Compound & Space group & System & Method & Remark & Result & experiment \\
\hline
Hf3Zr2SSe9 & P3m1 & neutral Se vacancy (site 8 of 9), 45-atom cell, from the pure elements & r2SCAN+D3(BJ)-ATM & - & E$_f$ 3.79 eV & - \\
IrNi$_3$Pt$_3$ & No. 148 & (10-11) surface plane, film thickness 11.0 Å & r2SCAN+rVV10 & - & density of states within about 0.2 eV of the Fermi energy 1.054 states/eV per atom; spin polarization near E$_F$ -35.41 %; largest atomic spin magnetic moment 1.033 μB & - \\
AsAuEu & No. 194 & (11-20) surface plane, film thickness 6.6 Å & HSE06 hybrid DFT & - & magnetic moment 2.33 μB per atom & - \\
B$_3$Si & No. 74 & Rh-on-Si substitution (site 1 of 2), 1 of 8 replaced & DFT (PBEsol) & - & energy of substitution 1.53 eV & - \\
AuFe$_2$Pt & No. 123 & - & r2SCAN meta-GGA & - & magnetic moment 1.65 μB per atom & - \\
AsCsH$_2$ & No. 8 & - & r2SCAN meta-GGA & - & mean atomic volume 27.2 Å^3/atom & - \\
GeHf$_3$O$_8$ & No. 10 & neutral missing O atom (site 4 of 4), 24 atoms/cell & HSE06 hybrid DFT & - & theoretical largest energy gap near the Fermi level 2.835 eV; theoretical gap between the highest occupied and lowest unoccupied levels 0.975 eV & - \\
chalcopyrite zinc silicon arsenide & - & Hg-on-Zn substitution, 1 of 16 replaced & AM05 & doubtful: it includes the strain energy of another functional's geometry & energy of substitution 0.36 eV & - \\
Pd8SbTe2 & C2/m & (100) surface, 7.1 Å film & r2SCAN meta-GGA & - & density of states within about 0.2 eV of the Fermi energy 0.331 states/eV per atom & - \\
CuRh$_3$Y$_2$ & No. 166 & neutral missing Y atom, pure-element reservoirs, 24-atom supercell & HSE06 hybrid DFT & doubtful: it includes the strain energy of another functional's geometry & E$_f$ 1.90 eV & - \\
AgCrSe$_3$Sr & No. 11 & Br-on-Se substitution (next to 3 Ag and 1 Cr), with 16.7% bromine & r2SCAN meta-GGA & - & a-axis lattice constant 8.015 angstrom; cell parameter along the b axis 3.900 angstrom; c 9.697 angstrom; ⟨d$_{NN}$⟩ (dopant site, 4-fold coordination) 3.000 angstrom; relative change in volume per atom 7.507 % & - \\
rhombohedral Bi2Te3 & R-3m & S substituting for Te (3-fold site), 1 in 21 & DD-r2SCANH & - & theoretical largest energy gap near the Fermi level 0.939 eV; theoretical gap between the highest occupied and lowest unoccupied levels 0.939 eV & undoped Bi2Te3 (tellurobismuthite, R-3m): band gap 0.15 eV \\